| Compound | System | Functional | Remark | Result |
|---|---|---|---|---|
| Si–N scission by OH⁻(aq) at Si(OH)<sub>2</sub>-NH in cyclo-Si(OH)<sub>2</sub>NH(SiH<sub>2</sub>NH) (Si3N4 cluster model) | 1 M etchant, 3 more waters treated explicitly, associative channel | ωB97M-V/SMD//B3LYP-D4 | this method missed its lab check; the change with temperature is unreliable; ωB97M-V's Si-N barriers are far below those from measured etch rates | Δ‡G at 80 °C (greatest increase from the reactants or any preceding local minimum) 52.8 kJ/mol; log₁₀(k<sub>TST</sub>/s⁻¹) per bond (80 °C, [etchant] = 1 M) 5.1 |
| Si-C bond breaking in the Si(OH)<sub>3</sub>-CH<sub>2</sub>SiH<sub>3</sub> model cluster for SiC or SiCO (etch species: OH⁻, solvent: water) | 1 M etchant, 2 more waters treated explicitly, associative channel | ωB97M-V/SMD//B3LYP-D4 | this method missed its lab check; the change with temperature is unreliable | Δ‡G at 80 °C (greatest increase from the reactants or any preceding local minimum) 96.1 kJ/mol; log₁₀(k<sub>TST</sub>/s⁻¹) per bond (80 °C, [etchant] = 1 M) -1.4 |
| reaction Si(OH)<sub>3</sub>-SiH<sub>3</sub> + HF<sub>2</sub>⁻ (Si-Si cleavage, aqueous, Si cluster model) | 1 M etchant, 2 more waters treated explicitly, associative channel | ωB97M-V/SMD//B3LYP-D4 | this method missed its lab check; the change with temperature is unreliable | Δ‡G at 80 °C (greatest increase from the reactants or any preceding local minimum) 58.2 kJ/mol; log₁₀(k<sub>TST</sub>/s⁻¹) per bond (80 °C, [etchant] = 1 M) 4.3 |
| F⁻ attack on a Ge(OH)<sub>3</sub>-OGeH<sub>3</sub> cluster representing GeO<sub>2</sub> with Ge–O bond rupture in aqueous medium | 1 M etchant, 3 more waters treated explicitly, associative channel | ωB97M-V/SMD//B3LYP-D4 | this method missed its lab check; the change with temperature is unreliable | Δ‡G at 80 °C (greatest increase from the reactants or any preceding local minimum) 86.2 kJ/mol; log₁₀(k<sub>TST</sub>/s⁻¹) per bond (80 °C, [etchant] = 1 M) 0.1 |
| the aqueous cleavage of the Ga-O bond of Ga(OH)2(H2O)-OGa(OH)2(H2O) (a cluster model of Ga2O3) by oxalic acid | 3 further explicit waters, etchant at 1 mol/L, a path on which the metal first binds the new group | ωB97M-V/SMD//B3LYP-D4 | this method missed its lab check; the change with temperature is unreliable; the metal has fewer neighbors than in many solids, so may react far more easily than its film; the metal may hold too few waters; ωB97M-V's barriers on metals are below measured ones; forms with a further bridge, which can be much lower, were left out | Δ‡G at 80 °C (greatest increase from the reactants or any preceding local minimum) 61.4 kJ/mol; log₁₀(k<sub>TST</sub>/s⁻¹) per bond (80 °C, [etchant] = 1 M) 3.8 |
| the aqueous cleavage of the Si-H bond of SiH2F-H by water | 3 further explicit waters, in pure water, associative path | ωB97M-V/SMD//B3LYP-D4 | this method missed its lab check; the change with temperature is unreliable | Δ‡G at 80 °C (greatest increase from the reactants or any preceding local minimum) 80.9 kJ/mol; base-10 logarithm of the per-bond Eyring rate (s⁻¹) in neat water at 80 °C 0.9; Δ‡G at 160 °C (greatest increase from the reactants or any preceding local minimum) 91.4 kJ/mol; base-10 logarithm of the per-bond Eyring rate (s⁻¹) in neat water at 160 °C 1.9 |
| the aqueous cleavage of the Ge-Ge bond of Ge(OH)3-GeH3 (a cluster model of germanium) by F⁻ | 3 further explicit waters, etchant at 1 mol/L, associative path | ωB97M-V/SMD//B3LYP-D4 | this method missed its lab check; the change with temperature is unreliable; ωB97M-V's barriers for Ge and SiGe are far above those from measured etch rates | Δ‡G at 80 °C (greatest increase from the reactants or any preceding local minimum) 143.1 kJ/mol; log₁₀(k<sub>TST</sub>/s⁻¹) per bond (80 °C, [etchant] = 1 M) -8.3 |
| acidic hydrolysis of Si(OH)<sub>3</sub>-OH at the Si-O bond by H<sub>3</sub>O⁺ in aqueous solution | 1 M etchant, 3 more waters treated explicitly, associative channel | ωB97M-V/SMD//B3LYP-D4 | this method missed its lab check; the change with temperature is unreliable; probably too high, as the hydronium must stay beside the bond | Δ‡G at 80 °C (greatest increase from the reactants or any preceding local minimum) 77.9 kJ/mol; log₁₀(k<sub>TST</sub>/s⁻¹) per bond (80 °C, [etchant] = 1 M) 1.3; Δ‡G at 160 °C (greatest increase from the reactants or any preceding local minimum) 93.4 kJ/mol; log₁₀(k<sub>TST</sub>/s⁻¹) per bond (160 °C, [etchant] = 1 M) 1.7 |
| silicon nitride wet-etch step in which aqueous H3O⁺ breaks the Si-N bond of the model cluster Si(OH)3-NHSi(OH)3 by acid hydrolysis | with 3 extra explicit water molecules and 1 M etchant, via an associative route | ωB97M-V/SMD//B3LYP-D4 | this method missed its lab check; the change with temperature is unreliable; ωB97M-V's Si-N barriers are far below those from measured etch rates | Δ‡G at 80 °C (greatest increase from the reactants or any preceding local minimum) 49.8 kJ/mol; log₁₀(k<sub>TST</sub>/s⁻¹) per bond (80 °C, [etchant] = 1 M) 5.5; Δ‡G at 160 °C (greatest increase from the reactants or any preceding local minimum) 66.7 kJ/mol; log₁₀(k<sub>TST</sub>/s⁻¹) per bond (160 °C, [etchant] = 1 M) 4.9 |
| aqueous-phase B–O bond scission by HF + H<sub>3</sub>O⁺ in the B<sub>2</sub>O<sub>3</sub> model cluster B(OH)<sub>2</sub>-OB(OH)<sub>2</sub> | associative mechanism, 3 additional explicit waters, preformed etchant complex at 1 mol/L | ωB97M-V/SMD//B3LYP-D4 | this method missed its lab check; the change with temperature is unreliable | Δ‡G at 80 °C (greatest increase from the reactants or any preceding local minimum) 60.9 kJ/mol; per-bond log10 TST rate (rate in s⁻¹) for 1 M preassociated etchant at T = 80 °C 3.9 |
| F⁻-induced Si–N bond scission in SiF<sub>3</sub>-NHSiH<sub>3</sub> (a cluster representing silicon nitride) in water | 1 M etchant, 3 more waters treated explicitly, associative channel | ωB97M-V/SMD//B3LYP-D4 | this method missed its lab check; the change with temperature is unreliable; ωB97M-V's Si-N barriers are far below those from measured etch rates | Δ‡G at 80 °C (greatest increase from the reactants or any preceding local minimum) 52.2 kJ/mol; log₁₀(k<sub>TST</sub>/s⁻¹) per bond (80 °C, [etchant] = 1 M) 5.1 |
| aqueous-phase acidic hydrolysis of the silicon–nitrogen bond by H<sub>3</sub>O⁺ in silicon nitride modeled as the Si(NH<sub>2</sub>)<sub>2</sub>F-NHSiH<sub>3</sub> cluster | 1 M etchant, 6 more waters treated explicitly, associative channel | ωB97M-V/SMD//B3LYP-D4 | this method missed its lab check; the change with temperature is unreliable; probably overstates the barrier, as another protonated group would leave first; ωB97M-V's Si-N barriers are far below those from measured etch rates | Δ‡G at 80 °C (greatest increase from the reactants or any preceding local minimum) 34.3 kJ/mol; log₁₀(k<sub>TST</sub>/s⁻¹) per bond (80 °C, [etchant] = 1 M) 7.8; Δ‡G at 160 °C (greatest increase from the reactants or any preceding local minimum) 38.7 kJ/mol; log₁₀(k<sub>TST</sub>/s⁻¹) per bond (160 °C, [etchant] = 1 M) 8.3 |